Calculated properties

| crystal | system | method | remark | final-state Zn–O bond length (new bond) [Å] |
|---|---|---|---|---|
| α-cristobalite SiO2(101) with 4.9 single silanols per nm² | reaction Zn-O-H* + ZnEt2 → Zn-O-ZnEt* + C2H6 (next cycle's ligand exchange; following O-H* + ZnMe2 → O-ZnMe* + CH4 and then O-ZnMe* + H2O → O-Zn(OH)* + CH4; the grafted Zn is bonded to one O and one OH of the surface), 1.63 nm² cell | r²SCAN+rVV10 | the reference surface relaxed to a lower form | 1.78 |